Task: estimate the DFT (PBEsol) result for a sheet of VS2.
Answer: lattice parameter a 3.124 Å and thickness between the outermost atoms 2.938 Å

Q: What does DFT (PBEsol) give for substitutional iron on the manganese site in GeMnPd (No. 189) (1 of 9 replaced)?
A: The electronic density of states near the Fermi level (within about 0.4 eV) is 0.483 states/eV per atom, the electron spin polarization in an energy window around EF is -46.26 %, the total magnetic moment per cell is 29.63 μ_B and the maximum spin magnetic moment on a single atom is 3.348 μ_B.